Computed values

formula & case & method & remark & ¹¹⁵In NQCC (C_Q) [MHz] \\
\hline
amorphous InGaZnO4 of low density (5.53 g/cm³) & In atom (bonded to 5 O; 3.87 Å from the defect) at an O vacancy (charge 0; the missing O was bonded to 2 In and 1 Ga; nearest metals In at 1.5 Å, In at 2.0 Å, Ga at 2.9 Å, Ga at 3.2 Å and In at 3.2 Å) & LAK on r²SCAN geometries & such values missed their lab check, which had only other elements; a learned potential made the glass & -226 \\